First-principles data

According to HSE06, Al2TeO6 in P-31m (ε_biax = +3% in the (11-20) plane) has a lattice parameter a of 4.837 Å, a unit-cell edge length c of 4.354 Å, a crystallographic density Dx of 5.356 g/cm³, a mean distance to the closest neighbouring atom of 1.890 Å, a minimum first-shell distance around Al of 1.875 Å and a distance from aluminum to the furthest atom in its first coordination sphere of 1.943 Å. According to HSE06, PdCsC2N2Br in I4/mmm (under 8 GPa) has a lattice parameter a of 7.050 Å, a unit-cell edge length c of 11.55 Å, a crystallographic density Dx of 4.297 g/cm³, a mean distance to the closest neighbouring atom of 1.845 Å, a minimum first-shell distance around C of 1.149 Å and a distance from carbon to the furthest atom in its first coordination sphere of 1.149 Å.